hexagonal TiS (P-6m2, hexagonal) by DFT-r2SCAN => lowest zone-center optical phonon frequency 323 cm-1, highest zone-centre vibrational wavenumber excluding the longitudinal-optical (LO) shift 377 cm-1
orthorhombic CaFeO3 by DFT-r2SCAN => lowest zone-center optical phonon frequency -250 cm-1, highest zone-centre vibrational wavenumber excluding the longitudinal-optical (LO) shift 566 cm-1